DFT results

## Li2UTi2Se6 (space group C2/m)
r²SCAN results
V_zz(Li): 0.02 ×10²¹ V/m²
V_zz(Ti): 0.89 ×10²¹ V/m²
Ti-site field-gradient asymmetry parameter: 0.43
magnitude of e²qQ/h at the Ti site: 5.32 MHz
highest NQR transition frequency for Ti: 1.12 MHz

## Ba3Sb4 (space group Fdd2), 121Sb Mössbauer spectrum
r2SCAN+rVV10 results
average isomer shift relative to InSb: -0.17 mm/s

## Fe4CuZn5 (space group P4/mmm)
r²SCAN results
stiffness coefficient c11: 286 GPa
stiffness coefficient c12: 24.2 GPa
stiffness coefficient c13: 102 GPa
stiffness coefficient c33: 191 GPa
stiffness coefficient c44: 80.2 GPa
stiffness coefficient c66: 11.5 GPa

## Sr3Th2HfP6 (space group C2/m)
r²SCAN results
E_g (r2SCAN, no SOC): 0.38 eV